First-principles data

Ti4GaAl in C2/m
functional: r2SCAN meta-GGA
Al quadrupolar coupling constant C_Q (absolute value): 9.36 MHz
highest nuclear quadrupole resonance frequency of aluminum: 2.79 MHz

NaFeTiTe3 in P-1
functional: r²SCAN shifted to the HSE06 gap
n(589 nm) at 41° from the b axis: 3.51
refractive index (589 nm, 31° from c): 3.18
refractive index n at 4° from [100] (λ = 589 nm): 3.96

C16H4N2S2F6 in P-1
functional: r²SCAN+rVV10
energy above the convex hull: 302 meV atom⁻¹
cohesive energy per atom: 5.45 eV/atom
density: 1.94 g/cc

Bi2MgSe4 in R-3m
functional: r²SCAN shifted to the HSE06 gap + spin-orbit coupling
refractive index extrapolated to infinite wavelength: 3.78
high-frequency relative permittivity: 14.3
optical constant n at 589 nm: 4.40
zero-frequency electronic birefringence Δn(0): 0.208
Δn at 589 nm: 0.212
direct optical absorption onset E_onset at 1 μm⁻¹: 0.75 eV

MnTcCl6 in C2
functional: r²SCAN+U+rVV10
d_NN(Tc–Cl): 2.36 angstrom
d_NN(Mn–Cl): 2.51 angstrom

PbNpBr6 in R-3
functional: r²SCAN+rVV10
effective mass of electrons: 4.20 m_0

YReB4 in Pbam
functional: r2SCAN meta-GGA
remark: metallic, and in good metals electrons carry most of the heat
B/G: 1.17
longitudinal wave speed c_L: 7.74 km/s
v_t: 4.89 km/s
average sound velocity: 5.38 km/s
Debye temperature: 735 K
κ_ph,min: 2.1 W/m·K

Sr2Au6Sn3 in P-62m
functional: r2SCAN meta-GGA
average partial charge on strontium by Bader partitioning: 1.47 e
average partial charge on gold by Bader partitioning: -0.69 e
average partial charge on tin by Bader partitioning: 0.40 e

Sr3Cu4Ga4 in I-43m
functional: r2SCAN meta-GGA
Re(ε) at 633 nm: -2.5
imaginary part of the dielectric constant at a wavelength of 633 nm: 20

Pu2Ti2O5Se2 in I4/mmm
functional: r2SCAN meta-GGA
transport spin polarization P_t: 100 %

La2GaSb4 in P-4m2
functional: r²SCAN+rVV10
elastic shear modulus: 30.9 GPa
Young's modulus (Y): 78.9 GPa
transverse contraction ratio: 0.28
density: 6.82 g/cc
inverse volume compressibility: 57.0 GPa
elastic anisotropy index Aᵁ: 0.91

RhSnRuO6 in P42nm
functional: r2SCAN meta-GGA
orbital-resolved DOS at E_F for Rh 4d (eV⁻¹ per Rh atom): 0.68
orbital-resolved DOS at E_F for Sn 5s (eV⁻¹ per Sn atom): 0.006
orbital-resolved DOS at E_F for Sn 5p (eV⁻¹ per Sn atom): 0.021
orbital-resolved DOS at E_F for Ru 4d (eV⁻¹ per Ru atom): 0.62
orbital-resolved DOS at E_F for O 2p (eV⁻¹ per O atom): 0.15

CoPdGe2 in Pmc21
functional: r2SCAN meta-GGA
E_form: -0.3 eV/atom

CoRu7 in P-6m2
functional: r2SCAN meta-GGA
B_0: 314 GPa

Hf6ZnIn5 in Cmmm
functional: r2SCAN meta-GGA
bare intraband plasma frequency ħω_p: 4.88 eV
minimum principal-axis bare plasma energy ħω_p,min: 3.69 eV
lowest plasmon energy: 14.18 eV
solar absorptance at zero transmittance: 46 %
T_lum (film thickness 10 nm): 29 %
width of the photon-energy range with hyperbolic dispersion: 0.00 eV

LiCdScCl6 in P-31c
functional: HSE06 hybrid DFT
theoretical direct gap E_g^dir: 5.21 eV
theoretical band gap with SOC: 5.20 eV